HSE06 hybrid DFT run on hexagonal LaAlSn [P-6m2] finished: formation energy per atom = -0.72 eV per atom
r2SCAN meta-GGA run on orthorhombic B4PAs2Sb [Pmm2] finished: formation energy per atom = -0.04 eV per atom
SOGGA run on rhombohedral Pd3SnSe5 [R3] finished: formation energy per atom = -0.35 eV per atom
HSE06 hybrid DFT run on orthorhombic ScSi2 [Cmcm] finished: formation energy per atom = -0.53 eV per atom
HSE06 hybrid DFT run on TiZr3Nb2N6 [P-6m2] finished: formation energy per atom = -1.57 eV per atom
r2SCAN meta-GGA run on monoclinic Rb3Cr3Te5S [Cm] finished: formation energy per atom = -0.84 eV per atom
HSE06 hybrid DFT run on tetragonal Mg3RhAg2 [P4/mmm] finished: formation energy per atom = -0.40 eV per atom
r2SCAN meta-GGA run on trigonal Ca3Al3Si2TaO14 [P321] finished: formation energy per atom = -3.30 eV per atom
rVV10 run on monoclinic HfPt2S6 [C2/m] finished: formation energy per atom = -0.83 eV per atom
vdW-DF3-opt2 run on trigonal WMoSe3Te [P3m1] finished: formation energy per atom = -0.48 eV per atom
rMS-RPBEl run on CaLuZn [I4mm] finished: formation energy per atom = -0.12 eV per atom
DFT-LDA run on cubic CuAt [F-43m] finished: formation energy per atom = -0.04 eV per atom
r2SCAN meta-GGA run on monoclinic BaSr2WO6 [C2/m] finished: formation energy per atom = -2.89 eV per atom
DFT (PBEsol) run on monoclinic CuAlW2O8 [C2/c] finished: formation energy per atom = -2.14 eV per atom
HSE06 hybrid DFT run on orthorhombic BaCdAg2Zn [F222] finished: formation energy per atom = -0.19 eV per atom
AM05 run on orthorhombic InGa6P7 [Imm2] (remark: doubtful: it includes the strain energy of another functional's geometry) finished: formation energy per atom = -0.37 eV per atom
vdW-DF-C09 run on MgZrNi4 [F-43m] finished: formation energy per atom = -0.41 eV per atom
DFT (PBEsol) run on Sc5C3N [P63mc] finished: formation energy per atom = -0.66 eV per atom
MS0 run on IrPdCuGa [F-43m] finished: formation energy per atom = -0.32 eV per atom
MACE-MPA-0 (machine-learned potential) run on monoclinic CuCdAlTe3 [Cm] finished: formation energy per atom = -0.40 eV per atom
r2SCAN+rVV10 run on In4GeS3 [I4/mmm] (remark: doubtful: it includes the strain energy of another functional's geometry) finished: formation energy per atom = -0.50 eV per atom
rSCAN run on tetragonal HfIrAg2 [P4/mmm] finished: formation energy per atom = -0.18 eV per atom
r2SCAN meta-GGA run on rhombohedral Sr2AuAs [R-3m] finished: formation energy per atom = -1.08 eV per atom
DFT (PBEsol) run on orthorhombic Rb2PbBrI3 [Immm] finished: formation energy per atom = -1.32 eV per atom
r2SCAN+D3(BJ)-ATM run on rhombohedral Sc2Cu3Ga [R-3m] finished: formation energy per atom = -0.39 eV per atom
HSE06 hybrid DFT run on orthorhombic Sn2Si2CGe3 [Amm2] finished: formation energy per atom = 0.41 eV per atom
DFT-LDA run on Ag2MgGeSe2Te2 [C2] finished: formation energy per atom = -0.29 eV per atom
DFT (PBEsol) run on HfTaSi [Fmmm] finished: formation energy per atom = -0.70 eV per atom
r2SCAN meta-GGA run on rhombohedral In3Ga2Al2As7 [R3m] finished: formation energy per atom = -0.45 eV per atom
HSE06 hybrid DFT run on rhombohedral Mo2Ru4CuAl [R-3m] finished: formation energy per atom = -0.26 eV per atom
vdW-DF3-opt2 run on Ag4I3Cl [Pm-3m] finished: formation energy per atom = -0.42 eV per atom
r2SCAN meta-GGA run on orthorhombic ordered Mg0.5Hg0.5O [Pmmn] finished: formation energy per atom = -1.56 eV per atom